According to DD-PBE0 on HSE06 geometries, the gallium self-interstitial paired with a substitutional calcium impurity at the gallium site in beta-Ga2O3 (charge +1, spin 1/2, on the Ga site with 6 O at a mean 2.00 Å, about C1 symmetry, nucleus: O with 3 Ga at 1.86 to 1.99 Å, 2.96 Å from the atom with the most spin) (remark: this charge is never the stable one) has an isotropic part of the ¹⁷O hyperfine tensor of -87.8 MHz, an anisotropic part b of the ¹⁷O hyperfine interaction (A∥ = a_iso + 2b) of -13.6 MHz, a quadrupolar coupling constant χ of oxygen-17 of 5.76 MHz and a Voronoi atomic spin population ρ of 0.088 electrons.
At the HSE06 level, the oxygen self-interstitial paired with a substitutional germanium impurity at the yttrium site in cubic Y2O3 (charge 0, spin 1/2, on the Y site with 6 O at a mean 2.28 Å, about C1 symmetry, nucleus: O with 4 Y at 2.24 to 2.38 Å and 1 O at 2.56 Å, 2.56 Å from the atom with the most spin) (remark: this charge is never the stable one) shows an isotropic part of the ¹⁷O hyperfine tensor of -13.8 MHz, an anisotropic part b of the ¹⁷O hyperfine interaction (A∥ = a_iso + 2b) of -7.36 MHz, a quadrupolar coupling constant χ of oxygen-17 of -1.38 MHz, a η_EFG of 0.31, a Voronoi atomic spin population ρ of 0.040 electrons and a s-orbital spin population in the atom's PAW sphere of 0.002 electrons.
At the r2SCAN on HSE06 geometries level, Sc on Hf's site in HfSiO4 (I41/amd) (charge 0, spin 1/2, about C1 symmetry, nucleus: O with 1 Si at 1.63 Å, 1 Sc at 2.17 Å and 1 Hf at 2.20 Å, 2.62 Å from the atom with the most spin) (remark: a lower, rearranged state exists; in a test radical the isotropic part was over 25% off the all-electron value) shows an isotropic part of the ¹⁷O hyperfine tensor of -5.98 MHz and an anisotropic part b of the ¹⁷O hyperfine interaction (A∥ = a_iso + 2b) of -3.38 MHz.
According to DD-PBE0 on HSE06 geometries, O on N's site next to S on N's site in wurtzite AlN (P63mc) (charge +1, spin 1/2, about C1 symmetry, nucleus: O with 4 Al at 1.87 to 2.04 Å, part of the defect, 1.97 Å from the atom with the most spin) (remark: this charge is never the stable one) has an isotropic part of the ¹⁷O hyperfine tensor of -184 MHz, an anisotropic part b of the ¹⁷O hyperfine interaction (A∥ = a_iso + 2b) of -10.7 MHz, a quadrupolar coupling constant χ of oxygen-17 of 1.15 MHz and a Voronoi atomic spin population ρ of 0.094 electrons.